DFT results

We ran HSE06+D3(BJ) on a two-dimensional structure of Be2H3BO5 (P1) (1 layer thick) and found that its calculated Eg is 4.67 eV.